Computed values

[r²SCAN] amorphous indium gallium zinc oxide with an atomic ratio of In:Ga:Zn = 1:2:1, Zn atom (bonded to 4 O; 2.31 Å from the defect) at interstitial H (charge +1; as a hydroxyl; nearest metals Zn at 2.3 Å, In at 2.4 Å, Ga at 2.6 Å, In at 2.6 Å and Ga at 2.8 Å) (remark: not checked against measurements; a learned potential made the glass; without the cell's charged background, about 0.2 eV higher per unit of positive charge; with the core hole its sign may differ): Zn 1s XPS binding energy shift (initial-state approximation) referenced to the mean of all Zn sites in the defect-free film = -0.10 eV, initial-state ΔBE(Zn 1s) vs. the same atom without the defect = 0.36 eV
[rev-vdW-DF2] bare MgO(100), ordered monolayer of the thiol C18H38S (R-SH → RS* + H*, R = octadecyl, H* on a surface anion), 3.79 molecules per nm², 1 per cell (remark: this kind of calculation missed its lab check; such tilts were far too large; protons moved, so the layer isn't quite the equation's product): tail-group tilt (from surface normal) = 49 °
[r²SCAN on HSE06 geometries] ZnGaInO4 [P2/m], W-on-Ga substitution, Ga and Zn ordered in rows, charge +2, spin 1/2, about Cs symmetry, nucleus: Ga with 4 O at 1.87 to 1.92 Å, 3.26 Å from the atom with the most spin (remark: sensitive to the k-mesh): CQ(⁶⁹Ga) = -10.9 MHz, net spin within the atom's Voronoi cell = 0.019 electrons
[LAK on r²SCAN geometries] amorphous indium-zinc oxide (5:1 In:Zn), In atom (bonded to 6 O at 2.12 to 2.34 Å) (the 3rd highest in coupling of 3 such), defect-free, quenched sample 4 (remark: such values missed their lab check, which had only other elements; a learned potential made the glass; the sign means little, as η is near 1): ¹¹⁵In quadrupole coupling C_Q (eQV_zz/h) = -181 MHz
[ωB97M-V//ωB97X-D3(BJ)] gas-phase ligand exchange Ti(N(CH3)2)2Cl2 + Al(CH3)3 → Ti(N(CH3)2)2(CH3)Cl + Al(CH3)2Cl (remark: not checked against measurements): ΔH of reaction at 298 K = 17.8 kJ/mol, reaction free energy ΔG at 100 °C and 1 bar = 15.0 kJ/mol, reaction free energy ΔG at 200 °C and 1 bar = 13.8 kJ/mol, reaction free energy ΔG at 300 °C and 1 bar = 12.5 kJ/mol, reaction free energy ΔG at 400 °C and 1 bar = 11.1 kJ/mol
[rev-vdW-DF2] adsorbed Si3H8 reacting with adsorbed Br to give adsorbed SiH3SiH2SiH2 plus adsorbed HBr on the Si-terminated (10-12) surface of NbSi2 precovered with 6.5 Br per nm², 1.53 nm² cell (remark: not checked against measurements; the surface itself rearranges; an adsorbed state may be short-lived): reaction energy with each species adsorbed separately = 0.44 eV
[r²SCAN+rVV10] layered hexagonal phase of BeO with a magnesium cation fraction of 4.17%, constrained to stay flat, stress-free, one quasi-random Be46Mg2O48 cell (remark: not checked against measurements): relative energy (wurtzite phase = 0) = 285.3 meV per formula unit
[HSE06-D3(BJ) on r²SCAN+rVV10 geometries] one O atom on free-standing monolayer h-BN with a 21.8° tilt grain boundary of pentagons and heptagons containing B–B bonds, the relaxed defect's two sides differ, and one is called the upper, at the transition state for passing through (remark: bonds of the sheet break open; the gap may be that of the cell's other boundary): theoretical Γ-point energy gap Eg in a supercell with 96 sheet atoms = 4.34 eV
[r²SCAN] amorphous indium gallium zinc oxide with an atomic ratio of In:Ga:Zn = 3:1:1, In atom (bonded to 5 O; 3.44 Å from the defect) at interstitial H (charge +1; as a hydroxyl; nearest metals In at 2.4 Å, Zn at 2.6 Å, In at 2.6 Å, In at 2.9 Å and Ga at 3.0 Å) (remark: not checked against measurements; a learned potential made the glass; without the cell's charged background, about 0.2 eV higher per unit of positive charge; with the core hole its sign may differ): In 1s XPS binding energy shift (initial-state approximation) referenced to the mean of all In sites in the defect-free film = 0.29 eV, initial-state ΔBE(In 1s) vs. the same atom without the defect = -0.03 eV
[r²SCAN] amorphous indium gallium zinc oxide with an atomic ratio of In:Ga:Zn = 1:4:1, O atom (neighbours Ga at 1.84 Å (which has 4 O), Ga at 1.84 Å (3 O), Ga at 1.95 Å (6 O); 2.94 Å from the defect) at an O vacancy with one H 3.7 Å away (charge 0; as H on metal; the missing O was bonded to 3 Ga; the metals nearest to the vacant site are Ga at 1.5 Å, Zn at 2.1 Å, Ga at 2.6 Å, Ga at 3.1 Å and In at 4.0 Å) (remark: not checked against measurements; a learned potential made the glass; this form is never the stable one in HSE06): one-third of the trace of the ¹⁷O hyperfine tensor = -47.0 MHz, ¹⁷O hyperfine principal value (smallest in magnitude) = -32.1 MHz, ¹⁷O hyperfine principal value (intermediate in magnitude) = -32.5 MHz, principal ¹⁷O hyperfine coupling constant of largest magnitude = -76.5 MHz
[binary-encounter-Bethe (BEB) theory on G0W0 levels//ωB97X-D3(BJ)] gaseous HfEtCl3, name: trichloro(ethyl)hafnium (remark: not checked against measurements): total EI cross section (12 eV) = 0.244 Å², total EI cross section (15 eV) = 2.68 Å², total EI cross section (20 eV) = 7.76 Å², total EI cross section (30 eV) = 14.4 Å², total EI cross section (50 eV) = 19.4 Å², total EI cross section (70 eV) = 20.3 Å²
[DD-r²SCAN] α-quartz SiO2 [P3221], P on Si's site next to P on Si's site, net spin 0 μB at charge +2 and 1 μB at charge +1 (remark: one charge is never the lowest (negative U); the pair isn't bound at some charges; from an extrapolated curve; such values missed their lab check): Franck–Condon shift dFC in charge state +1, from the geometry of charge state +2 = 4.31 eV
[PBEsol on HSE06 geometries] Si, In-Ni pair (In(Si)–Ni(i)), charge 0, spin 1/2, about Cs symmetry, nucleus: Si with 4 Si at 2.36 Å, 5.89 Å from the atom with the most spin, mean of 2 alike: net spin within the atom's Voronoi cell = 0.022 electrons
[GGA-PBEsol] Si diffusion along the Σ13 (510)[001] symmetric tilt grain boundary in bcc Mo (remark: the same calculation in r2SCAN missed its lab check): segregation energy relative to the most stable site in bulk Mo (negative = favourable) = -0.92 eV
[HSE06 on r²SCAN geometries] amorphous indium-zinc oxide (1:1 In:Zn), Zn atom (bonded to 4 O; 3.05 Å from the defect) (the higher in coupling of 2 such) at interstitial H (charge +1; as a hydroxyl; nearest metals In at 2.6 Å, In at 2.7 Å, In at 2.8 Å, Zn at 3.0 Å and In at 3.1 Å) (remark: such values missed their lab check; a learned potential made the glass): zinc-67 quadrupolar coupling C_Q = 21.4 MHz
[r²SCAN+rVV10] AlN(10-10), with one NH2 on each top Al and one H on each top N, band of the torsion of NH2 bonded to Al (mixed with the wag of NH2 bonded to Al; one mode per cell) at the reacting site after the step N-H* + N-Hf(NH2)3* → (N)2Hf(NH2)2* + NH3 (earlier: HfCl4 binds at N-H and loses Cl as HCl, then NH3 replaces the grafted group's Cl with NH2, releasing HCl (three times)), 0.9 nm² cell (remark: the product may have lower forms; less sure, as it couples to atoms that were held): weight of the assigned motion in the band = 29 %